Computed values

We ran r2SCAN meta-GGA on In2IrLa4 (C2/m, monoclinic) and found that its mean Bader atomic volume of lanthanum is 27.0 Å³, its mean Bader atomic volume of iridium is 34.1 Å³ and its mean Bader atomic volume of indium is 40.1 Å³.

When CaIr3Ge7 (R-3c) is calculated with r2SCAN meta-GGA, the mean Bader atomic volume of calcium is 12.6 Å³, the mean Bader atomic volume of iridium is 21.3 Å³ and the mean Bader atomic volume of germanium is 15.6 Å³.